{"formula": "gaseous AlH3(py)⁻", "case": "doublet, anion of: trihydrido(pyridine)aluminium", "xc": "ωB97X-D3(BJ)", "zero point energy (ZPE) [eV]": 2.924}